{"compound": "amorphous InGaZnO4", "system": "O atom (bonded to 2 In and 1 Ga; 3.30 Å from the defect) at an O vacancy (charge 0; the missing O was bonded to 3 In and 1 Ga; nearest metals In at 1.7 Å, In at 2.2 Å, Ga at 2.2 Å, In at 2.3 Å and Ga at 3.5 Å)", "method": "DFT-r2SCAN", "remark": "such values missed their lab check; a learned potential made the glass; it may ionize in a larger cell", "electric quadrupole coupling constant C_Q of the O-17 nucleus [MHz]": 4.68, "ηQ": 0.45}
{"compound": "In–O bond cleavage in the In silicate cluster model [In(OH)3-OSi(OH)3]⁻ by HF2⁻ in aqueous solution", "system": "3 additional explicit H₂O, etchant at 1 mol L⁻¹, path starting with binding of the new group at the metal center", "method": "r2SCAN-D4/SMD//B3LYP-D4", "remark": "this method missed its lab check; continuum solvation is poor at so high a charge; includes the metal's uptake of water; the metal may hold too few waters; forms with a further bridge, which can be much lower, were left out", "complexation free energy at 25 °C (reactant complex minus separated reactants) [kJ mol⁻¹]": -13.5, "G_rel of the 1st TS (forming In–F bond, 25 °C, zero at separated reactants) [kJ mol⁻¹]": -3.8, "relative Gibbs energy of intermediate 1 (bond intact, new group other than H2O on the metal center, 25 °C, separated reactants = 0) [kJ mol⁻¹]": -27.8, "G(TS2) − ΣG(isolated reactants) for the In–F bond-forming step at 25 °C [kJ mol⁻¹]": -26.2, "relative free energy of the bond-intact second intermediate bearing a new non-aqua ligand on the metal (25 °C, sum of isolated reactants set to zero) [kJ mol⁻¹]": -41.0, "Gibbs free energy change at 25 °C from the separated reactants to the third transition state (2 H transfers) [kJ mol⁻¹]": -27.3}